Calculated properties

ZB GaAs, W interstitial ($\mathrm{W_{i}}$), M$_{tot}$ = 2 μ_B at q = +2, M$_{tot}$ = 1 μ_B at q = +1
functional: HSE06 hybrid DFT
remark: such energies were too low in their lab check
vertical emission energy for recombination of a conduction band electron with the defect in charge state +2: 0.70 eV
vertical photoionization energy for electron emission from charge state +1: 1.05 eV
vertical emission energy for radiative hole capture at charge state +1: 0.30 eV
vertical photoionisation energy for hole release from charge state +2: 0.65 eV

amorphous SiO$_2$ with 4.1 OH/nm², band of the antisymmetric C-H stretch of CH3 bonded to C (2 modes per cell) at the reacting site after the step O-H* + (O)2Hf(NEtMe)2* → (O)3Hf(NEtMe)* + HNEtMe (earlier: Hf(NEtMe)4 binds at O-H and loses NEtMe as HNEtMe, then the grafted group loses NEtMe as HNEtMe to another O-H), 1.5 nm² surface cell
functional: rev-vdW-DF2
remark: one small patch, and a learned potential made the glass; the product may have lower forms
mean internuclear distance r of the bonds taking part in the stretch: 1.101 Å

non-crystalline In-Zn oxide of metal composition In:Zn = 1:2, 11 O atoms (those within 4 Å of the defect) at an O vacancy holding one H (charge +1; as H on metal; the missing O was bonded to 3 Zn; nearest metals Zn at 1.7 Å, Zn at 1.8 Å, Zn at 2.7 Å, Zn at 2.9 Å and Zn at 3.2 Å)
functional: r2SCAN meta-GGA
remark: not checked against measurements; a learned potential made the glass; without the cell's charged background, about 0.2 eV higher per unit of positive charge
mean initial-state ΔE$_B$(O 1s) relative to the same atoms with no defect: -0.07 eV

(2×1)-reconstructed Ge(100) with one H on every dimer atom after H→Br exchange of 4.7 per nm², removal of one surface atom as GeBr2(g), 1.28 nm² supercell
functional: rev-vdW-DF2//r2SCAN+rVV10
remark: not checked against measurements; an upper bound
removal energy of the most easily removed site found, with surface species providing any ligands: 2.91 eV

ordered Hf$_{0.5}$Zr$_{0.5}$O$_2$ in Pc, #7, Y–C complex ($\mathrm{Y_{Zr}}$–$\mathrm{C_{O}}$), polar orthorhombic polymorph, (001) planes occupied alternately by hafnium and zirconium, defect of net charge -1 at the oxygen position 2.13 to 2.25 Å from 2 Hf and 2.13 to 2.26 Å from 2 Zr
functional: r2SCAN meta-GGA
Bader charge of one O atom 2.8 Å from the defect center: -1.35 e
Bader charge of one Hf atom 2.9 Å from the defect center: 2.56 e
Bader charge of one O atom 2.9 Å from the defect center: -1.36 e
Bader charge of one O atom 3.0 Å from the defect center: -1.33 e
Bader charge of one O atom 3.1 Å from the defect center: -1.31 e
Bader charge of one O atom 3.2 Å from the defect center: -1.33 e

Ta segregated to the coincidence interface between Cu(111) and Ti(0001), one solute per 0.66 nm² of interface, lattice-matched at 4:3 surface cells with a 30° twist, mismatch strain of -0.6% and -0.6% taken up by Ti
functional: r2SCAN meta-GGA
remark: not checked against measurements; an idealized interface, with no sites tried inside the Ti; the conductor would break within itself first
free-surface segregation energy E$_{seg}$ (substitutional site in bulk Cu → Ti fracture surface, negative if bound): 1.10 eV

zinc blende Al0.75Sc0.25N with Zn on 8.33% of the cation sites and Ti on 8.33% of the cation sites, stress-free, one quasi-random Al28Sc12Ti4Zn4N48 cell
functional: HSE06 on r2SCAN+rVV10 geometries
remark: this method missed its lab check
calculated band-gap energy (counting any defect levels): 2.9 eV

reaction Ru(acac)3* → Ru(CH$_3$C(O)CHC(CH$_2$)O)(acac)2* + H* on Ru(10-15) precovered with 10.6 B per nm², 1.69 nm² cell, acac: acetylacetonate
functional: harmonic transition-state theory on optB88-vdW//rev-vdW-DF2
remark: the same calculation in rev-vdW-DF2 missed its lab check on clean surfaces' barriers; the surface itself rearranges; the search may have missed a lower arrangement of the layer; may be too fast, as any rise to the separated fragments isn't counted
log10 of the reaction probability per incident gas molecule at 300 °C: 0.0

amorphous In-Ga oxide (In:Ga = 1:2), Ga atom (bonded to 5 O at 1.82 to 2.12 Å), defect-free, quenched sample 4
functional: HSE06 on r2SCAN geometries
remark: such values missed their lab check; a learned potential made the glass
⁷¹Ga NMR quadrupolar coupling parameter C_Q: 15.6 MHz

OSG (SiCOH) with one methyl group per three Si atoms (modeled as Si$_{30}$C$_{10}$O$_{55}$H$_{30}$), reaction Si-CH3 + CH3OH → Si-OCH3 + CH4 of one molecule with one Si-CH3 bond, lowest-lying among such bonds considered
functional: r2SCAN+rVV10
remark: barely checked against measurements; the glass is a bond-switching model; probably about 0.2 eV too low, to judge by coupled cluster on molecules
transition-state energy relative to the gas-phase molecule and pristine glass: 1.23 eV

4H-SiC, Au interstitial ($\mathrm{Au_{i}}$), 4H polytype, charge +2, spin 1/2, about Cs symmetry, nucleus: Si with 4 C at 1.84 to 1.90 Å, 1 Au at 2.31 Å and 5 Si at 2.40 to 2.49 Å, part of the defect, 3.72 Å from the atom with the most spin
functional: PBEsol on HSE06 geometries
Voronoi atomic spin population ρ: 0.021 electrons

SiH$_3$Cl* → SiH$_2$Cl* + H* step on Si-terminated CoSi$_2$(111) at a PF$_3$ precoverage of 1.8 nm⁻², supercell area of 1.12 nm²
functional: RPBE//rev-vdW-DF2
remark: the saddle is mainly another motion than the bond's breaking; DFT didn't follow the whole path
reverse activation energy relative to the separately adsorbed products: 1.31 eV

α-BeO, F–B complex ($\mathrm{F_{O}}$–$\mathrm{B_{Be}}$), defect charge 0, C1 point symmetry
functional: HSE06 at r2SCAN's lattice
defect bond length d_B-O (shortest): 1.468 Å
average F–Be bond length over 3 bonds to the defect F: 1.696 Å

alpha-Al$_2$O$_3$ in R-3c, #167, Ge–F complex ($\mathrm{Ge_{Al}}$–$\mathrm{F_{O}}$), lowest formation energy configuration for each q
functional: DD-r2SCAN
remark: the pair may not be bound; not checked against measurements
lowest diagonal component of the elastic dipole tensor in its principal axes, for charge state +2 and a Fermi level at the valence band edge (positive if it swells the crystal): -1.3 eV
middle of the three eigenvalues of the elastic dipole P, charge state q = +2, Fermi level pinned at the VBM, P > 0 for expansion: 3.6 eV
largest eigenvalue of the defect force-dipole tensor at charge +2, with the Fermi level at the valence band edge (positive when the defect expands the lattice): 17.6 eV

hydroxylated anatase TiO$_2$(001) at a terminal OH coverage of 4.7 nm⁻², surface Ti atom (bonded to 5 O, and to O of the adsorbate; 1.6 Å below the adsorbate-free surface's top heavy atom; one of 2 alike) beside intact adsorbed Si(nPr)(OMe)3, at a coverage of 0.78/nm²
functional: r2SCAN on r2SCAN+rVV10 geometries
remark: the real surface's full reconstruction is left out
net Bader charge of the titanium atom in the ground state: 2.33 e
range (max − min) of Ti 2p3/2 shifts over like atoms in the initial-state approximation: 0.28 eV

polar o-HfO$_2$ co-doped on the cation sublattice with Al (6.25%) and Nb (6.25%), (001) epitaxial film, biaxial strain of -2%, alloy modelled by one Hf$_{28}$Al$_2$Nb$_2$O$_{64}$ SQS, spatially uniform switching by oxygen transit through the metal planes, via Pbcm
functional: GGA-PBEsol
remark: not checked against measurements
barrier height for polarization switching: 136.6 meV per formula unit
total energy change on polarization reversal with the dopant configuration frozen: 1.8 meV per formula unit
half the switched polarization along c: 70.7 μC cm⁻²

amorphous HfO2 with 6.7 F per nm², surface Hf atom (bonded to 5 O and F, and to F of the adsorbate; 3.2 Å below the adsorbate-free surface's top heavy atom) beside reacted HF (split into F (on Hf) and H (on O)), coverage 0.84 per nm²
functional: r2SCAN+rVV10
remark: one small patch, and a learned potential made the glass; the surface is metastable, as it has a lower form; other products may be lower
minimum bond distance r$_{min}$(Hf–O): 2.06 Å
largest bond length d(Hf–O): 2.70 Å
d_Hf-F: 2.15 Å
Hf(surface)-F(adsorbate) bond distance: 1.93 Å

cubic diamond (C), Ar interstitial ($\mathrm{Ar_{i}}$), uncharged
functional: HSE06 (partly with r2SCAN force constants) + T-matrix and Boltzmann transport
remark: the same calculation in r2SCAN missed its lab check; from a small supercell, whose images affect the defect strongly
concentration of defects at which the phonon thermal conductivity at 300 K falls by 10%: 1.5e+18 cm^-3
concentration of defects at which the phonon thermal conductivity at 300 K falls by 50%: 2.1e+19 cm^-3

intermetallic Al$_3$Hf in I4/mmm, #139, free-standing 0.81 nm thick (101) film, D0₂₂ structure, 9 atomic layers, Al-terminated on both faces with the cut 0.90 Å above the next Al layer, 300 K, current along [1-1-1]
functional: PBEsol + non-self-consistent spin-orbit coupling on rescaled r2SCAN geometries
remark: not checked against measurements; partly reconstructed from the ideal cut
Sharvin conductance per unit width with E$_F$ shifted by -0.2 eV: 4.52 G₀/nm
Sharvin conductance per unit width with E$_F$ shifted by -0.1 eV: 3.83 G₀/nm
Sharvin conductance per unit width with E$_F$ shifted by +0.1 eV: 3.39 G₀/nm
Sharvin conductance per unit width with E$_F$ shifted by +0.2 eV: 3.59 G₀/nm

ZrSSe (S-Zr-Se from the bottom) on ZrS$_2$ bilayer sliding from AbC AbC to AbC BcA stacking, site letters run upward, cations lowercase and anions uppercase, layers constrained to equal in-plane lattice constants
functional: DFT-LDA
remark: not checked against measurements
peak shear stress τ$_{max}$, sliding from the AbC AbC stacking: 566 MPa

amorphous In-Ga oxide (In:Ga = 1:5), O atom (bonded to 3 Ga; 2.72 Å from the defect) at interstitial H (charge +1; as a hydroxyl; nearest metals Ga at 2.4 Å, Ga at 2.5 Å, Ga at 2.6 Å, In at 2.8 Å and Ga at 2.8 Å)
functional: r2SCAN meta-GGA
remark: such values missed their lab check; a learned potential made the glass
oxygen-17 quadrupolar coupling C_Q: 5.73 MHz
EFG asymmetry parameter η: 0.34

gaseous GeMe3I, name: iodotrimethylgermane
functional: binary-encounter-Bethe (BEB) theory on G0W0 levels//ωB97X-D3(BJ)
remark: not checked against measurements
E(σ$_{max}$) for electron-impact ionization: 62 eV

Ir(111)-(2×2)-O (fcc hollow, 1/4 ML), gain peak (mostly the umbrella of CH3 bonded to Pt; the lower in wavenumber of 2 such) in the infrared difference spectrum (after less before, reacting groups only, field normal to the surface, 20 cm-1 line width) of the step Pt(MeCp)Me3 → C9H15Pt* + H* (Pt(MeCp)Me3 dissociates at a C-H bond of the ring's methyl), 1.0 nm² surface cell
functional: r2SCAN+rVV10
remark: such values missed their lab check in r2SCAN+rVV10; the product may have lower forms
ω$_{harm}$: 1236 cm^-1

amorphous In-Zn oxide (In:Zn = 1:1), Zn atom (neighbours O at 1.85, 1.86, 2.13 and 2.15 Å; nearest metal Zn at 2.77 Å; 2.11 Å from the defect) at an O vacancy (charge +2; the missing O was bonded to 1 In and 2 Zn; nearest metals Zn at 2.0 Å, Zn at 2.1 Å, In at 2.2 Å, Zn at 3.4 Å and Zn at 3.6 Å)
functional: r2SCAN ΔSCF
remark: not checked against measurements; a learned potential made the glass; without the cell's charged background, about 0.2 eV higher per unit of positive charge
Zn 2p binding energy relative to the average for zinc in the defect-free film: 0.26 eV

ring ligand loss from adsorbed Ni(cyclo[C(CHCH$_3$)CHCHCHCH]) to give Ni* and cyclo[C(CHCH$_3$)CHCHCHCH]* on the Al termination of Ni$_2$Al$_3$(10-11)
functional: harmonic transition-state theory on RPBE//rev-vdW-DF2
remark: the surface itself rearranges
log₁₀ of the forward rate constant k$_f$ (s⁻¹) at 200 °C: -2.8
log₁₀ of the forward rate constant k$_f$ (s⁻¹) at 300 °C: -0.1
log₁₀ of the forward rate constant k$_f$ (s⁻¹) at 400 °C: 1.9

TiSi2 in Cmcm, Re migration by the vacancy mechanism, on Ti's site, paired with a vacancy of Ti, axes a < c < b
functional: PBEsol on r2SCAN geometries
remark: the same calculation in r2SCAN missed its lab check; an upper bound
Q at fixed vacancy concentration: 4.40 eV

unmodified NiAl (110) surface, ordered monolayer of the thiol C4H10S (R-SH → RS* + ½ H2, R = butyl), coverage 3.46 molecules nm⁻², 2 per surface cell
functional: rev-vdW-DF2
remark: this kind of calculation missed its lab check; such changes were mostly too negative
change in work function after coating (Δφ): -1.45 eV

Mo(110)/w-Ga$_{0.67}$Sc$_{0.33}$N(0001)/Mo(110) capacitor in short circuit, 8 cation planes thick, ordered alloy with zigzag chains of the rarer cation, bcc Mo strained to fit the film, single domain, planes counted from the interface that the polarization points away from
functional: r2SCAN+rVV10
remark: not checked against measurements; the electrode is strained by up to 5.2%; an interface reacted
mean Bader charge per cation in cation plane 1: 1.40 e
mean Bader charge per cation in cation plane 2: 1.69 e
mean Bader charge per cation in cation plane 3: 1.70 e
mean Bader charge per cation in cation plane 4: 1.70 e
mean Bader charge per cation in cation plane 5: 1.70 e
mean Bader charge per cation in cation plane 6: 1.69 e

gaseous SeCl(OSiMe3)⁺, doublet, cation of: chloro(trimethylsiloxo)selenium
functional: ωB97X-D3(BJ)
r(Se-Cl): 2.091 Å
r(Se-O): 1.656 Å
θ(Cl–Se–O): 106 deg

zirconium substituted for copper at the (112)[1-10] symmetrical tilt grain boundary in theta-CuAl$_2$, Cu-site substitution at the site of greatest compression, GB area per solute 0.83 nm²
functional: r2SCAN meta-GGA
remark: not checked against measurements
E$_{seg}$ relative to a substitutional site in bulk CuAl$_2$ (negative if bound): -1.00 eV

reaction Al(acac)Cl* → AlCl* + acac* on Al/Cu-terminated η2-CuAl(001) (axes b < c < a), acac: acetylacetonate
functional: RPBE//rev-vdW-DF2
remark: this method puts whole depositions too far uphill
reaction energy with each species adsorbed separately: 0.81 eV

the reaction SiH3CH3* → CH3* + SiH3* on Si-terminated PtSi(011) (axes b < a < c) precovered with 5.1 F per nm², 1.58 nm² cell
functional: optB88-vdW//rev-vdW-DF2
remark: the same calculation in rev-vdW-DF2 missed its lab check on clean surfaces' barriers
energy of the activated complex relative to the reactant in the gas phase: 1.66 eV